Computed values

1. PF3 in Ama2, +1.5% biaxial strain in the (100) plane, other dimensions held: rev-vdW-DF2 calculated electronic band gap 5.69 eV
2. TiBi in P213: HSE12 calculated electronic band gap 0.00 eV
3. AuCuGa₂La in #119: hybrid DFT (HSE06) calculated electronic band gap 0.00 eV
4. In₂NbO₈V in #3: LAK calculated electronic band gap 2.38 eV
5. FeScSi in #62: hybrid DFT (HSE06) calculated electronic band gap 0.00 eV
6. C₂N₂Te₃ in #62: GW (G₀W₀@r2SCAN) calculated electronic band gap 3.02 eV
7. La₅Sb₈Sc₃ in #166, in the La₅Y₃Sb₈ lattice: DFT-PBEsol calculated electronic band gap 0.00 eV
8. Zr3AlN in Cmcm, +3% uniaxial strain along [001], other dimensions held: DFT-PBEsol calculated electronic band gap 0.00 eV
9. BaGe₃O₄ in #190, +2.4% isotropic strain within the (101̄0) plane: hybrid DFT (HSE06) calculated electronic band gap 3.21 eV
10. V4O9 in Pnma, +1% uniaxial strain along [010]: DFT-PBEsol calculated electronic band gap 0.00 eV
11. HfMnCoPt in Pmmm, +1% biaxial strain in the (001) plane: WC calculated electronic band gap 0.00 eV
12. CsF₁₀P₂Rb₃ in #25: r2SCAN+D4 calculated electronic band gap 5.01 eV